DFT results

* GaB<sub>2</sub>P<sub>3</sub> (space group Cm, No. 8), arsenic incorporated on the phosphorus sublattice (site 2 of 6), site fraction 1/12: SOGGA (remark: doubtful: it includes the strain energy of another functional's geometry) substitution energy 0.59 eV
* Ga<sub>6</sub>PAs<sub>2</sub>Sb<sub>3</sub> (space group P1, No. 1), tellurium incorporated on the antimony sublattice (site 3 of 3), site fraction 1/6: HSE06 hybrid DFT (remark: doubtful: it includes the strain energy of another functional's geometry) substitution energy 0.42 eV
* Y<sub>2</sub>SrO<sub>4</sub> (space group Fd-3m, No. 227), lutetium incorporated on the yttrium sublattice, site fraction 1/8: DFT-LDA (remark: doubtful: it includes the strain energy of another functional's geometry) substitution energy 0.12 eV
* CuRb<sub>2</sub>Br<sub>3</sub> (space group Pnma, No. 62), sulfur incorporated on the bromine sublattice (site 1 of 3), site fraction 1/24: r2SCAN+D3(BJ)-ATM (remark: doubtful: it includes the strain energy of another functional's geometry) substitution energy 2.04 eV
* spinel Ga<sub>2</sub>ZnO<sub>4</sub> (space group Fd-3m, No. 227), bismuth incorporated on the zinc sublattice, site fraction 1/4: vdW-DF3-opt1 substitution energy 3.75 eV
* 1T-HfTe<sub>2</sub> (space group P-3m1, No. 164), arsenic incorporated on the tellurium sublattice, site fraction 1/18: rev-vdW-DF2 substitution energy 0.68 eV
* SnSiGe<sub>2</sub> (space group Pmc2<sub>1</sub>, No. 26), indium incorporated on the tin sublattice (site 2 of 2), site fraction 1/8: BEEF-vdW (remark: doubtful: it includes the strain energy of another functional's geometry) substitution energy 0.33 eV
* MgB<sub>4</sub> (space group Pnma, No. 62), gold incorporated on the boron sublattice (6-fold site), site fraction 1/32: GGA-PBEsol substitution energy 3.75 eV